DFT results

| Crystal | Space group | Case | Method | Remark | Result | experiment |
|---|---|---|---|---|---|---|
| Ag2In2Te3S | C2, #5 | - | perturbation theory (r2SCAN) | - | electronic dielectric constant supplied to AMSET 9.0 | - |
| BiCdO3 | R3, #146 | - | DFT (r2SCAN) | - | ΔHf -1.15 eV per atom | - |
| CaFeN | P42/mmc, #131 | temperature: 300 | Boltzmann equation in PET-OMat, on a structure that the potential relaxed and DFT didn't | - | mean relative phonon linewidth at 300 K (BTE, machine-learning potential) 1.71 %; off-diagonal share of the lattice thermal conductivity at 300 K in an MLIP-based BTE calculation 3.68 %; τ_4ph⁻¹/τ_tot⁻¹ for heat-carrying phonons at T = 300 K (machine-learned potential, Boltzmann equation) 8.5 %; MFP below which phonons contribute 50% of κ_lat at 300 K (ML potential, BTE) 12.1 nm | - |
| Sr2TiTa2MoO12 | P3 | - | hybrid DFT (HSE06) | - | ε(0) 19.3 | - |
| SrZn2As2 | P-3m1 | temperature: 300 | derived from AMSET without the carriers' screening of phonons (r2SCAN's bands fitted to HSE06's, with spin-orbit coupling), and from the phonons' Boltzmann equation (r2SCAN) | - | figure of merit zT at 600 K and optimal electron doping, with κl scaled from its 300 K value 0.4 | - |
| TaCuSi | I4/mmm, #139 | - | DFT (r2SCAN) | - | ρ 10.95 g/cm³; energy relative to competing phases 12 meV atom⁻¹; cohesive energy 5.94 eV per atom; electronic DOS g(EF) 0.17 per eV per atom | - |
| Ti2V3O10 | Pmn21, #31 | - | HSEsol, of the electrons alone, at long wavelengths | - | refr. index 2.589; optical anisotropy Δn 0.075 | - |
| (01-12) wurtsalt ZnZrN2 surface | - | - | DFT (r2SCAN) | - | surface energy γ 1.42 J m⁻² | - |
| CuAg2Zn3 | P-62m, #189 | - | DFT (r2SCAN) | - | net magnetization 0.00 Bohr magnetons per atom | - |
| LiCaTiTaO6 | R3, #146 | - | DFT (r2SCAN) | - | bulk modulus B 137 GPa | - |
| MnSi3P5 | P1 | - | DFT (r2SCAN) | without LO-TO splitting | ω_max(Γ) 498 1/cm | - |
| Ga2AlAs3 | I-4m2, #119 | - | hybrid DFT (HSE06) | - | cell volume per atom 22.9 Å^3/atom | - |
| Na6LaSb3 | R-3m, #166 | - | hybrid DFT (HSE06) | - | ΔHf -0.67 eV per atom | - |
| wurtzite GaP | P63mc | temperature: 300 | DFT (r2SCAN) | - | phonon thermal conductivity along the c axis at 300 K from r2SCAN Boltzmann transport calculations 103.73 W/m-K | GaP (F-43m): thermal conductivity = 110 W/(m K) (300 K) |
| Nb2MoSe | P4/nmm, #129 | - | DFT (r2SCAN) | - | ρ 8.09 g/cm³; energy relative to competing phases 93 meV atom⁻¹; cohesive energy 5.68 eV per atom; electronic DOS g(EF) 0.83 per eV per atom | - |
| Ba4ZrTi2SnO12 | R-3m, #166 | - | hybrid DFT (HSE06) | - | cell volume per atom 13.4 Å^3/atom | - |